TASK gives Ti6HfNb2In3 [Cmmm] a density of states within about 0.4 eV of the Fermi level of 0.969 states/eV per atom. r²SCAN gives AgHgInS$_{3}$ [Cm, monoclinic] a mean distance from the Hg site to its 4 nearest neighbours of 2.573 Å. PET-OMat-S (machine-learned potential) gives Ca$_{2}$N$_{2}$H [C2/c, monoclinic] (same cell size and shape as Ba$_{2}$N$_{2}$H) (remark: without LO-TO splitting) a top optical phonon of 1110 cm⁻¹. GGA-PBEsol predicts that Ti$_{4}$Mo$_{3}$Ir [Pmmm, orthorhombic] has a bulk modulus of 204 GPa. GGA-PBEsol gives NbMo [Pm$\bar{3}$m, cubic] (remark: without LO-TO splitting) a top optical phonon of 259 cm⁻¹. optB86b-vdW predicts that lanthanum iodide [Cmcm, orthorhombic] has a volume of 39 Å³ per atom. r²SCAN gives Pb7Sn3 [C2/m] (+2% biaxial strain in the (001) plane, other dimensions held) a lowest optical phonon at the zone centre (negative if imaginary) of 11.91 cm⁻¹. GGA-PBEsol gives MgRuPtAl [F$\bar{4}$3m, cubic] an elastic constant C44 of 109.5 GPa, a Drude plasma energy (mean over directions) of 5.981 eV, a resistivity times mean free path, ρλ (mean over directions) of 10.78 10⁻¹⁶ Ω m², a Poisson's ratio (Hill average) of 0.262, a longitudinal speed of sound in a polycrystal of 5.521 km/s and a transverse speed of sound in a polycrystal of 3.134 km/s. HSE06 gives beryllium [P6$_{3}$/mmc, hexagonal] (+5.4% shear deformation between [0001] and [11$\bar{2}$0]) a density of states within about 0.2 eV of the Fermi level of 0.055 states/eV per atom. HSE06 predicts that GaAl$_{3}$As$_{2}$BiSb [Cm, monoclinic] has an energy of formation of -0.3 eV per atom. rev-vdW-DF2 predicts that MoTaC$_{2}$ [P6$_{3}$/mmc, hexagonal] has a density of states within about 0.2 eV of the Fermi level of 0.466 states/eV per atom. PET-MAD-S 1.6 (machine-learned potential) predicts that wurtzite ZnTe [P63mc] (+0.75% biaxial strain in the (10-10) plane) has an energy relative to the unstrained cell of 0.974 meV/atom and a mean in-plane stress, positive in tension of 0.704 GPa.